Computed values

With PBEsol, we obtain for ordered W$_{0.6}$Mo$_{0.4}$C [Cm, no. 8] (+0.75% biaxial strain parallel to (100)) a cell length a of 7.527 angstrom, a b lattice parameter of 2.921 angstrom, a c lattice constant of 9.914 angstrom, a ρ$_{calc}$ of 12.86 g cm⁻³, a nearest-neighbor distance averaged over all atoms of 2.182 angstrom and a shortest Mo nearest-neighbour distance of 2.184 angstrom. Measurements on unstrained VCsBr3 (CsNiCl3 type, P63/mmc) find an ordered moment of 1.8 μB (for V, extrapolated to 0 K, neutron diffraction). Calculations on VCsBr$_3$ [P6$_3$/mmc, no. 194] (+3% biaxial strain parallel to (10-10)) with PBEsol (remark: not the ground state) yield a largest local spin magnetic moment μ$_{spin}$ of 2.486 Bohr magnetons, an E(ε) − E(0) of 5.757 meV/atom and an average in-plane stress (tensile positive) of 0.936 GPa. In experiments on unstrained CuI (sphalerite, F-43m), the band gap is 2.95 eV (298 K, direct). Calculations on tetragonal CuI (uniaxial [110] strain of -1%) with LDA yield a calculated band-gap energy of 1.73 eV. With PBE+D3, we obtain for Ga$_2$InP$_2$Sb [P3m1, no. 156] a lowest zone-center optical phonon frequency (negative if imaginary) of 38.83 cm⁻¹. With PET-MAD-S 1.6 (machine-learned potential), we obtain for TiWHf$_2$O$_8$ [C2/m, no. 12] (+1.6% biaxial strain in (010), no Poisson relaxation) an E(ε) − E(0) of 8.739 meV/atom and an average in-plane stress (tensile positive) of 7.115 GPa. With AM05, we obtain for ScLaO$_3$ [P3m1, no. 156] a formation energy of -3.30 eV per atom. Calculations on Mo$_4$S$_6$SeTe [P3m1, no. 156] with GFN1-xTB (tight binding) (remark: doubtful: it relaxed to a cell whose proportions differ from the given one's by over 8%) yield a lowest zone-center optical phonon frequency (negative if imaginary) of 13.60 cm⁻¹. Calculations on NaCl-type ZrP with r2SCAN (remark: without LO-TO splitting) yield a highest Γ-point phonon frequency of 313 cm⁻¹. Experiment gives unstrained PtBi (B8_1, P63/mmc) a band gap of 0 eV (a metal, no gap). Calculations on PtBi [P63/mmc] (on the lattice of MnBi) with PBEsol yield a calculated band-gap energy of 0.00 eV. With PET-OMAD-S (machine-learned potential), we obtain for Al$_2$Nb$_3$Ti$_3$C$_4$ [P3m1, no. 156] a lowest zone-center optical phonon frequency (negative if imaginary) of 69.02 cm⁻¹. With r2SCAN, we obtain for NbVLi$_2$O$_6$ [R-3, no. 148] (using the Li$_2$TaNbO$_6$ cell parameters) a calculated E$_g$^dir of 1.483 eV. Calculations on ordered Ge$_{1.5}$Si$_{1.5}$N$_4$ [P-6, no. 174] (-1.5% biaxial strain parallel to (0001)) with PET-OMAD-S (machine-learned potential) yield an E(ε) − E(0) of 7.184 meV/atom and an average in-plane stress (tensile positive) of -6.792 GPa.